- C7H13Cl2N3OPt (P-1): r2SCAN+rVV10 mean atoms-in-molecules (AIM) basin volume for N 11.7 Å³, mean atoms-in-molecules (AIM) basin volume for H 4.6 Å³, mean atoms-in-molecules (AIM) basin volume for Pt 22.2 Å³, mean atoms-in-molecules (AIM) basin volume for C 9.7 Å³, mean atoms-in-molecules (AIM) basin volume for O 19.1 Å³, mean atoms-in-molecules (AIM) basin volume for Cl 32.4 Å³
- IrCuGa2 (Cmme, orthorhombic): r²SCAN distance between nearest copper atoms 2.54 Å, distance between nearest gallium atoms 2.54 Å, nearest-neighbour Ir–Ga distance 2.54 Å
- ScMnPd2 (P4/mmm, tetragonal): r²SCAN electric field gradient (EFG) Vzz at scandium nuclei -1.03 ×10²¹ V/m², ηQ(Sc) 0.00, absolute value of eQV_zz/h at the scandium nucleus 5.49 MHz, Sc NQR frequency ν_NQR (highest line) 1.18 MHz, electric field gradient (EFG) Vzz at manganese nuclei -1.94 ×10²¹ V/m², ηQ(Mn) 0.00
- Cs2Mg2S3 (C2/m, monoclinic): r2SCAN+SOC VB spin splitting 0.00 meV, α (VB spin splitting) 0.00 eV Å, magnitude of the conduction-band spin splitting 0.00 meV, spin-splitting parameter α of the conduction band 0.00 eV Å
- Pd9PtZn2 (P4/mmm, tetragonal): r²SCAN mean net atomic charge of Pd from Bader analysis -0.10 e, mean net atomic charge of Pt from Bader analysis -0.23 e, mean net atomic charge of Zn from Bader analysis 0.58 e
- Ag2CuPdF6 (P21/c, monoclinic): r2SCAN+U max. atomic-sphere spin moment ms 1.37 μB, average spin splitting in the highest 1 eV of occupied states 0.011 eV, mean spin-splitting energy over the first 1 eV of the unoccupied bands 0.005 eV, energy of the lowest competing magnetic order relative to the lowest altermagnetic order 3.1 meV per magnetic atom
- RbBiSnBr6 (P312, trigonal): r2SCAN+rVV10 hole effective mass in the ab plane 5.9 mₑ, hole effective mass along [001] 3.4 mₑ
- Hf2RuPd (Fm-3m, cubic): r²SCAN nearest-neighbour Hf–Pd distance 2.83 Å, nearest-neighbour Hf–Ru distance 2.83 Å